Simulation summary

Calculations on orthorhombic TlBiCl4(010) (Cmmm) (15.2 Å film) with LDA yield an IP of 6.5 eV. Calculations on monoclinic YSc4Ga2N7 (Cm) with SevenNet-0 (machine-learned potential) yield a V/N of 12 Å³/atom.